Simulation summary

Compound & Space group & System & Functional & Remark & Result \\
\hline
reaction Sc(Me-amd)Cp2* → ScCp2* + Me-amd* on Al/Sc-terminated Al3Sc(111) & - & Me-amd: N,N'-dimethylacetamidinate & RPBE//rev-vdW-DF2 & this method puts whole depositions too far uphill & reaction energy for separately adsorbed reactants and products 0.57 eV \\
amorphous oxide with a metal composition of In:Ga:Zn = 1:4:1 & - & O atom (bonded to 2 In and 2 Ga at 1.90 to 2.39 Å), defect-free, quenched sample 1 & r2SCAN with semicore states & such values missed their lab check; a learned potential made the glass; the sign means little, as η is near 1 & NQCC C_Q for ¹⁷O 2.40 MHz \\
Ca adatom on the Ca/Si-terminated (001) surface of CrB-type CaSi & - & ideal cut & PBEsol + transition-state theory with r2SCAN vibrations & the same calculation in r2SCAN missed its lab check on pure metals' adatoms; this ideal face wouldn't be stable in equilibrium & log10 of the [100]-direction defect diffusion coefficient in cm²/s at 300 °C -8.0; decimal logarithm of the thickness-weighted surface mass diffusivity δD in cm³/s at 100 °C, [100] direction, in the stoichiometric crystal -26.1; decimal logarithm of the thickness-weighted surface mass diffusivity δD in cm³/s at 300 °C, [100] direction, in the stoichiometric crystal -20.8; decimal logarithm of the thickness-weighted surface mass diffusivity δD in cm³/s at 400 °C, [100] direction, in the stoichiometric crystal -19.3 \\
aqueous-phase Ga–O bond scission by OH⁻ in the gallium silicate model cluster [Ga(OH)3-OSi(OH)3]⁻ & - & 3 further explicit waters, etchant at 1 mol/L, hydrolysis & ωB97M-V/SMD//B3LYP-D4 & this method missed its lab check; continuum solvation is poor at so high a charge; includes the metal's uptake of water; the metal may hold too few waters; forms with a further bridge, which can be much lower, were left out & electronic energy of the entrance-channel complex relative to the separated-reactant asymptote -84.2 kJ mol⁻¹; ΔE_elec(TS, Ga–O cleavage) vs. separated reactants -54.9 kJ mol⁻¹; Eel(product complex) − Eel(separated reactants) -76.6 kJ mol⁻¹ \\
TS2 structure on the Hf–O cleavage pathway of Hf(OH)2F-OHf(OH)3 (a molecular model of HfO2) reacting with HCl in water & - & 3 further explicit waters, etchant at 1 mol/L, its parts already together, a path on which the metal first binds the new group; at this point: Hf-O breaks & ωB97M-V/SMD//B3LYP-D4 & - & Wiberg index of the scissile Hf–O bond to the leaving group 0.05; central Hf atomic charge (IAO) 1.73 e; partial charge on the leaving oxygen from intrinsic atomic orbital analysis -0.81 e \\
aqueous-phase reaction between SiF2(OH)(CH3) and HF forming CH4 and SiF3(OH) & - & undissociated molecules at 1 mol/L in pure water, no explicit solvent & DLPNO-CCSD(T)/CBS//B3LYP-D4 plus ωB97M-V/SMD solvation & checked against only a few measurements; the continuum hydrates HF too weakly & free-energy change ΔG from reactants to products at 25 °C -113.1 kJ mol⁻¹ \\
amorphous oxide with a metal composition of In:Ga:Zn = 1:1:2 & - & O atom (bonded to 1 Ga and 3 Zn at 1.86 to 2.09 Å), defect-free, quenched sample 6 & HSE06 on r2SCAN geometries & such values missed their lab check; a learned potential made the glass & NQCC C_Q for ¹⁷O -1.70 MHz \\
NiSi & Pnma & Al-O pair (Al on Si's site and O off-centre on a vacant Ni site), MnP type structure, 96-site supercell, 1.81 Å apart, on lattice sites 2.36 Å apart, sharing no host neighbours, O beside 2 Si & r²SCAN & - & change in total relaxation volume on association of the two defects 0.0 Å3; maximum host-atom displacement 0.19 Å; q_Bader(Al) 2.03 e; shortest aluminum-nickel distance 2.33 Å; Al off-site displacement 0.42 Å; q_Bader(O) -1.72 e \\
gaseous CH3CHCH2 & - & - & PBE0-D3(BJ) & - & r_min(C–H) 1.080 Å; upper end of the C-H bond length range 1.09 Å; shortest C-C bond length 1.320 Å; longest C-C bond length 1.49 Å \\
Ti(CH3CH(CH3)O) adsorbed on Al-terminated Al3Ti(110) & - & - & RPBE//rev-vdW-DF2 & the same calculation in rev-vdW-DF2 missed its lab check & formation energy referenced to solid Ti and gas-phase CH4, H2O and H2 1.45 eV \\
amorphous In-Ga-Zn oxide (In:Ga:Zn = 4:1:1) & - & O atom (bonded to 1 In, 1 Ga and 1 Zn; 2.99 Å from the defect) at interstitial H (charge -1; as a hydroxyl; nearest metals In at 2.4 Å, Zn at 2.6 Å, In at 2.8 Å, In at 2.8 Å and In at 3.1 Å) & HSE06 on r2SCAN geometries & such values missed their lab check; a learned potential made the glass; metals trap two of the electrons, and in HSE06 such forms are almost never as stable as charge +1; includes a lasting rearrangement of the glass & NQCC C_Q for ¹⁷O 4.41 MHz \\
amorphous oxide with a metal composition of In:Ga:Zn = 2:3:1 & - & In atom (bonded to 5 O; 3.29 Å from the defect) at an O vacancy (charge +2; the missing O was bonded to 1 In, 1 Ga and 1 Zn; nearest metals In at 2.8 Å, Zn at 2.9 Å, Ga at 3.1 Å, In at 3.3 Å and Ga at 3.5 Å) & r²SCAN & not checked against measurements; a learned potential made the glass; includes a lasting rearrangement of the glass; without the cell's charged background, about 0.2 eV higher per unit of positive charge; with the core hole its sign may differ & initial-state indium 1s core-electron binding energy minus its mean value in the film without defects 0.26 eV; In 1s binding energy shift without final-state effects, relative to the same atom in the absence of the defect 0.33 eV \\
pair of neutral Fe and Se atoms in vacuum & - & lowest electronic state found, classical scattering by the repulsive part of the potential, Fe striking Se at rest, by laboratory energy & scalar-relativistic r2SCAN & not checked against measurements & elastic stopping cross section at 171 eV 304 eV Å²; elastic stopping cross section at 512 eV 577 eV Å²; elastic stopping cross section at 1707 eV 1030 eV Å²; elastic stopping cross section at 5121 eV 1540 eV Å² \\
amorphous oxide with a metal composition of In:Ga:Zn = 1:2:1 & - & O atom (bonded to 1 In and 3 Ga; 3.13 Å from the defect) at an O vacancy holding one H (charge -1; as H on metal; the missing O was bonded to 1 In and 2 Ga; nearest metals In at 1.6 Å, Ga at 1.7 Å, Ga at 2.0 Å, Zn at 3.4 Å and In at 3.8 Å) & HSE06 on r2SCAN geometries & such values missed their lab check; a learned potential made the glass; metals trap two of the electrons, and in HSE06 such forms are almost never as stable as charge +1 & NQCC C_Q for ¹⁷O -3.70 MHz \\
amorphous Ga-Zn oxide (Ga:Zn = 1:5) & - & Zn atom (neighbours O at 1.91, 1.94, 1.97 and 2.02 Å; nearest metal Zn at 2.97 Å; 3.43 Å from the defect) at an O vacancy (charge +1; the missing O was bonded to 2 Ga and 1 Zn; nearest metals Ga at 1.6 Å, Zn at 1.8 Å, Ga at 2.1 Å, Zn at 3.4 Å and Zn at 3.4 Å) & LAK on r2SCAN geometries & a learned potential made the glass; this form is never the stable one in HSE06 & atomic s spin population ρs in the PAW sphere -0.002 electrons; p contribution to the atom's net spin in its projector augmented-wave (PAW) sphere -0.003 electrons; d spin density integrated over the atom's PAW sphere 0.002 electrons \\
IrO(CH2CHCH2)* → IrO* + CH2CHCH2* on Ir(211) & - & - & harmonic transition-state theory on RPBE//rev-vdW-DF2 & - & log10(k1/s⁻¹), forward step, T = 200 °C 10.2; log10(k1/s⁻¹), forward step, T = 300 °C 10.7; log10(k1/s⁻¹), forward step, T = 400 °C 11.0; log10 of the reverse rate coefficient in s⁻¹ per surface site at 300 °C, for unit coverages of the reacting species -0.8 \\
reaction MoCl4(g) + Si2H6(g) → Mo(s) + 2 SiCl2(g) + 3 H2(g) & - & - & ωB97M(2) with measured sublimation enthalpies & the same calculation in ωB97M-V missed its lab check & heat of reaction at 298 K (ΔH) -0.62 eV \\
O-Ru(CO)3(tmm·H)* on amorphous Al2O3 (7.2 OH nm⁻²) formed by chemisorption of Ru(tmm)(CO)3 at a surface O-H site & - & reaction Ru(CO)3(tmm·H)* + H2 → Ru(CO)2(tmm·H)(H2)* + CO, 1.11 nm² cell & r2SCAN+rVV10 & not checked against measurements; one patch of a glass that a learned potential made; the precursor's own reaction is doubtful; the slab has a lower form & E(adsorbed products) − E(separated reactants) 0.93 eV; energy of the separated products relative to the separated reactants 1.15 eV; E_des of the gaseous product 0.22 eV \\
head-to-tail 90° (011) domain wall in Pca2_1 HfO2 containing the Y_Hf–V_O defect complex & - & a twin that exchanges b and c, by the operation (a,c,b), charge +1, defect at (0, 0, 0) and (0.25, -0.25, -0.25) of the non-polar parent's cell, 3-fold O site, one defect per 74 Å² of wall, wall moving with oxygen staying in its cation tetrahedron & LDA on r2SCAN+rVV10 geometries & not checked against measurements; the periodic cell distorts the wall's potential step; the wall slides freely from some places; only estimated from the clean wall's barrier; uncorrected for its images' field, which can attract the wall & maximum cumulative energy rise as the domain wall passes the defect, easier direction 0.814 eV; overall activation energy for the domain wall to cross the defect, harder direction 0.814 eV \\
amorphous SiO2 with a surface OH density of 4.1 nm⁻² & - & C atom (in a molecule with no bond to the surface; bonded to O and 2 C; one of 2 alike) of intact adsorbed acetylacetone (enol), coverage 0.69 per nm² & HSE06 ΔSCF on r2SCAN+rVV10 geometries & not checked against measurements; one small patch, and a learned potential made the glass; the surface is metastable, as it has a lower form & C 1s core-level shift relative to C bonded to O and 2 C in gas-phase Hacac (heavy-atom neighbors at 1.25, 1.43 and 1.50 Å) 0.07 eV \\
Cu & Fm-3m & Ti substituting for Cu at the unstable stacking fault for 1/2[1-10] slip on (110) & RPBE on r2SCAN geometries & not checked against measurements; the reference site may not be converged & ΔE_seg (site adjacent to the fault plane, nearest position, negative = segregation favored) 0.017 eV; segregation energy at the lowest-energy site near the fault (negative = bound) -0.094 eV \\
second transition state in the aqueous oxidation of the Si-Si bond of SiH(OH)-Si on an edge of a ten-atom cage cut from silicon and capped with H, as on a (100) face (a cluster model of silicon) by peracetic acid & - & 3 further explicit waters, etchant at 1 mol/L, multistep oxidation; at this point: 2 Si-O bonds form, Si-Si breaks and O-O breaks & ωB97M-V/SMD//B3LYP-D4 & - & Wiberg bond index of the Si–Si bond to the leaving group 0.71; central Si atomic charge (IAO) 0.81 e; partial charge on the leaving silicon from intrinsic atomic orbital analysis 0.07 e; Wiberg index for the partially formed Si-O bond 0.06 \\
the second intermediate in the aqueous cleavage of the Hf-O bond of Hf(OH)3-OHf(OH)3 (a cluster model of HfO2) by HO2⁻ (keeping its O-O bond) & - & 3 further explicit waters, etchant at 1 mol/L, a path on which the metal first binds the new group; at this point: with the bond whole and a new group other than water on the metal & B3LYP-D4/C-PCM & - & Hf–O(leaving group) distance 2.225 Å \\
substitutional Cu on the Ni site at the Σ5(310)[001] symmetric tilt grain boundary of CsCl-type NiAl & - & 1.29 solute atoms per nm² & LAK + Landauer transport & the same calculation in r2SCAN missed its lab check on pure metals' clean boundaries; may not be converged & impurity-induced excess boundary resistance (resistance × area) 0.001 fΩ m²; area-normalized resistance 0.595 fΩ m²; mean electron reflection probability 37.3 %; Landauer conductance divided by cross-sectional area 0.6262 ×10¹⁵ S/m² \\